Simulation summary

Within r2SCAN+rVV10, a surface Rh atom (bonded to 9 Rh, and to C and 2 Co of the adsorbate; level with the adsorbate-free surface's top heavy atom) beside reacted dicobalt hexacarbonyl tert-butylacetylene (split into C10H10Co2O4 (on Rh) and 2 × CO (on Rh)) on Rh(111) (clean surface) (coverage 1.01 per nm²) (remark: other products may be lower) is found to have a d_min(Rh–Rh) of 2.62 Å, a largest bond length d(Rh–Rh) of 2.78 Å, a surface–adsorbate Rh–C bond length of 2.12 Å, a length of the shortest rhodium–cobalt bond to the adsorbate of 2.48 Å and a largest Rh(surface)–Co(adsorbate) bond distance of 2.61 Å.